Calculated properties

| formula | space group | case | theory | result |
|---|---|---|---|---|
| Hf₄CN₃ | Pm3̄m, no. 221 | sulfur substituting for nitrogen, 1 in 12 | PBE | lattice parameter a 4.607 Å; average distance from the dopant site to its 6 nearest neighbors 2.457 Å; volumetric strain based on volume per atom 2.923 % |
| ilmenite sodium metaantimonate | R3̄, no. 148 | (101̄1) surface, 13.5 Å film | PET-MAD-S 1.6 (machine-learned potential) | surface formation energy 1.17 J/m2 |
| tetragonal γ-lithium aluminium oxide | - | (001) surface, 9.4 Å film | PBEsol | mean distance to the closest neighbouring atom 1.764 Å; slab thickness d between the centres of the outermost atoms 8.013 Å; minimum distance between any two atoms 1.669 Å |
| elemental silicon (Si) | Ia3̄, no. 206 | gallium at a substitutional site, 1 in 32 | LDA | calculated occupied-unoccupied gap 0.000 eV |